DFT results

Within HSE06+D3(BJ), C₁₀H₁₂As₂O₄ (P1̄) is found to have an electron effective mass of 1.69 m_e.

Within r2SCAN+D3(BJ), Mo₄SSe₆Te (Cm) is found to have an electron effective mass of 0.71 m_e.

rosiaite-type PbSb₂O₆ (at 7.5 GPa) was studied in LDA, where its electron effective mass equals 0.46 m_e.

Tl₂PdF₃I (Amm2) was studied in r2SCAN (remark: doubtful), where its electron effective mass equals 0.84 m_e.

SnSi₅C₆ (R3) (-1% uniaxial strain along [0001]) was studied in r2SCAN, where its electron effective mass equals 0.38 m_e.

C₁₀H₈Br₂F₂N₂Pd (P1̄) (at 1 GPa) was studied in rVV10 (remark: doubtful), where its electron effective mass equals 1.69 m_e.

BaHOBr (P6₃mc) (on the lattice of SrHOBr) was studied in MGGAC, where its electron effective mass equals 0.84 m_e.

PbGeTeO₆ (P6̄c2) was studied in PBEsol, where its electron effective mass equals 0.40 m_e.

Within MGGAC, ScInS₂ (P6₃/mmc) (-1% biaxial strain in the (10-10) plane) is found to have an electron effective mass of 0.40 m_e.

Within EV93, BaAlCuS₃ (Cmcm) is found to have an electron effective mass of 0.39 m_e.

Within PBEsol, YLuAl2O6 (P-3m1) is found to have an electron effective mass of 0.38 m_e.

Within r2SCAN, BaC4O4 (I41/amd) (remark: doubtful) is found to have an electron effective mass of 4.62 m_e.

GeH3BCl5NSi (P21/m) was studied in r2SCAN+D3(BJ) (remark: doubtful), where its electron effective mass equals 2.44 m_e.

Sr₂GeO₂S₂ (C2/m) was studied in mBJ, where its electron effective mass equals 1.33 m_e.

Within PBEsol, Na2SnBrI3 (I4mm) is found to have an electron effective mass of 0.14 m_e.

Within PBEsol, SrHgGeSe₄ (Ama2) (at 3 GPa) is found to have an electron effective mass of 0.42 m_e.

Within HSE06, CuCd₂GaS₄ (I4̄2m) (-1% uniaxial strain along [001]) is found to have an electron effective mass of 0.18 m_e.

Ca4Mg2As2BiSb (Cm) (+1% uniaxial strain along [001]) was studied in PBEsol, where its electron effective mass equals 0.30 m_e.

Bi₂WO₆ (Aea2) was studied in PBEsol (remark: doubtful), where its electron effective mass equals 1.64 m_e.

CaPbF₆ (R3̄) was studied in PBEsol, where its electron effective mass equals 0.61 m_e.

Within mTASK, SiCl₃At (Pmn2₁) is found to have an electron effective mass of 2.91 m_e.

Cu₂HgSiS₂TeSe (P1) (-4.5% biaxial strain in the (001) plane) was studied in optPBE-vdW, where its electron effective mass equals 0.11 m_e.

Within PBEsol, HgZnSSe (R3m) (remark: doubtful: the gap is so narrow that the bands may be inverted) is found to have an electron effective mass of 0.03 m_e.

rhombohedral BiAlO₃ (-2.4% uniaxial strain along [11-20]) was studied in MS2, where its electron effective mass equals 0.34 m_e.